Calculations on orthorhombic copper metagermanate (-1.5% uniaxial strain along [010]) with rVV10 (remark: not the ground state) yield a lowest optical phonon at the zone centre (negative if imaginary) of 59.20 cm⁻¹. With SCAN, we obtain for C15 NbCo2 (space group Fd-3m) (+1% biaxial strain in the (001) plane) a density of states within about 0.2 eV of the Fermi level of 1.487 states/eV per atom. With PET-OMAD-S+D3(BJ) (machine-learned potential), we obtain for MgBe4S2Se3 (space group R3m) (remark: without LO-TO splitting) a highest zone-center phonon frequency of 626 cm⁻¹. Calculations on Ru<sub>2</sub>Ni (space group No. 164) with PBEsol (remark: without LO-TO splitting) yield a highest zone-center phonon frequency of 259 cm⁻¹. With LDA, we obtain for KLaO<sub>2</sub> (space group No. 194) a computed band gap of 3.64 eV. With PBEsol, we obtain for ordered In<sub>0.5</sub>Al<sub>0.5</sub>MoO<sub>4</sub> (space group No. 164) (+0.5% biaxial strain in the (0001) plane) a lowest optical phonon at the zone centre (negative if imaginary) of 26.56 cm⁻¹, a mean electronic relative permittivity of 3.683, a long-wavelength refractive index (mean over directions) of 1.919 and a birefringence (extraordinary less ordinary index) of -0.100. With GFN1-xTB (tight binding), we obtain for Si2CGe (space group Fmm2) (-0.8% uniaxial strain along [001]) a volume of 17.7 Å³ per atom. Calculations on Mn2Fe2PdCo (space group P2/m) with r²SCAN (remark: without LO-TO splitting) yield a highest zone-center phonon frequency of 284 cm⁻¹. Calculations on Na<sub>3</sub>SeF (space group No. 221) with HSE06 yield a lattice constant a of 4.503 Å, a density of 3.036 g/cm³ and a mean distance to the nearest neighbour of 2.438 Å. Calculations on ordered Mg<sub>0.5</sub>Cd<sub>0.25</sub>Zn<sub>0.25</sub>Se<sub>0.25</sub>S<sub>0.75</sub> (space group No. 6) with r²SCAN yield a density of 3.567 g/cm³, a mean distance to the nearest neighbour of 2.422 Å, a lattice constant a of 6.982 Å, a lattice constant b of 4.037 Å, a lattice constant c of 7.017 Å and a β of the conventional cell of 109.1 °. With MACE-MPA-0 (machine-learned potential), we obtain for CrB-type tantalum monoboride (+1.5% shear strain between [100] and [010]) (remark: without LO-TO splitting) a highest zone-center phonon frequency of 575 cm⁻¹. With SevenNet-0 (machine-learned potential), we obtain for CaBeSi2N4 (space group I-4) a volume of 10.6 Å³ per atom. Calculations on BeGeAs2 (space group I-42d) with r²SCAN+D3(BJ) yield a computed smallest direct gap of 1.382 eV. With AM05, we obtain for CoNi<sub>3</sub>Cu<sub>2</sub>Sn<sub>2</sub> (space group No. 69) (at 6 GPa) a density of states within about 0.2 eV of the Fermi level of 0.432 states/eV per atom. With LDA, we obtain for AgSn<sub>2</sub>Te<sub>3</sub> (space group No. 71) a volume of 27.6 Å³ per atom. With HSE06, we obtain for NbPt<sub>2</sub> (space group No. 71) (-0.8% biaxial strain in the (001) plane) a lowest optical phonon at the zone centre (negative if imaginary) of 111.4 cm⁻¹. With HSE06, we obtain for C15 NbCr<sub>2</sub> (+2.4% uniaxial strain along [110], other dimensions held) a lowest optical phonon at the zone centre (negative if imaginary) of 185.6 cm⁻¹. Calculations on Mg<sub>2</sub>SrS<sub>3</sub> (space group No. 164) with GLLB-SC yield a computed smallest direct gap of 5.285 eV. With LDA, we obtain for ordered Sc<sub>0.25</sub>Ga<sub>0.25</sub>Al<sub>0.5</sub>N (space group No. 111) a computed smallest direct gap of 3.375 eV. With PBEsol, we obtain for BaSrPtGa (space group No. 160) a density of states within about 0.2 eV of the Fermi level of 0.959 states/eV per atom, a mean Fermi velocity of 3.053 10⁵ m/s, a shear modulus (Hill average) of 7.55 GPa, a Young's modulus (Hill average) of 20.17 GPa, an elastic constant C11 of 53.90 GPa and an elastic constant C12 of 31.33 GPa. Calculations on LaFeGa5 (space group P4/mmm) with HSE03 (remark: not the ground state; doubtful) yield a volume of 18.6 Å³ per atom. With vdW-DF-cx, we obtain for ordered Al<sub>0.8</sub>Ga<sub>0.2</sub>Sb<sub>0.8</sub>As<sub>0.2</sub> (space group No. 44) a mean electron effective mass of 0.10 electron masses. With HSE06, we obtain for AuCu<sub>2</sub>SbS<sub>4</sub> (space group No. 121) (remark: doubtful) a computed band gap of 0.53 eV. Calculations on Zn<sub>6</sub>SeS<sub>5</sub> (space group No. 157) with HSE06 yield a computed band gap of 3.23 eV. Calculations on Zr<sub>3</sub>C<sub>2</sub>N (space group No. 139) with PET-OMAD-S (machine-learned potential) yield a volume of 12.4 Å³ per atom. Calculations on BaCaCuAl (space group No. 160) with PET-OMat-S (machine-learned potential) (remark: without LO-TO splitting) yield a highest zone-center phonon frequency of 242 cm⁻¹. With EAM (force field), we obtain for Pt2Cu5Ni (space group I4/mmm) a volume of 11.7 Å³ per atom. Calculations on ScGaAlN<sub>3</sub> (space group No. 44) (at 5 GPa) with PBEsol yield a lowest optical phonon at the zone centre (negative if imaginary) of 172.7 cm⁻¹, a mean lattice thermal conductivity at 300 K of 10.93 W/(m K) and a mean lattice thermal conductivity at 300 K with a single isotope of each element of 10.96 W/(m K). With HSE06, we obtain for Pb<sub>2</sub>C (space group No. 119) a computed band gap of 0.00 eV. With BLYP+SOC, we obtain for FeCo<sub>3</sub>Pt<sub>2</sub> (space group No. 10) a net magnetic moment of 1.36 μB per atom. Calculations on Lu<sub>5</sub>YO<sub>9</sub> (space group No. 156) with PBEsol yield a formation energy of -3.55 eV per atom. With PBEsol, we obtain for ordered NbTaSi<sub>0.25</sub>Ge<sub>0.75</sub> (space group No. 38) a lowest optical phonon at the zone centre (negative if imaginary) of -56.04 cm⁻¹.